According to r2SCAN meta-GGA, YCu3 (space group Pmmn) has a bare conduction-electron plasma energy E_p of 4.91 eV, a minimum unscreened ħω_p over polarizations of 3.54 eV, a first (lowest) plasmon energy of 12.56 eV, a plasmonic figure of merit −ε′/ε″ at 633 nm of 1.1, a solar-weighted absorptance of an optically thick sample of 30 % and a VLT (10 nm film) of 39 %. At the r2SCAN meta-GGA level, ScPdAuZn (space group F-43m) shows a bare conduction-electron plasma energy E_p of 6.39 eV, a first (lowest) plasmon energy of 11.69 eV, a plasmonic figure of merit −ε′/ε″ at 633 nm of 2.4, a solar-weighted absorptance of an optically thick sample of 29 %, a VLT (10 nm film) of 60 % and a ⟨ε_2^inter⟩ (800–2500 nm) of 40.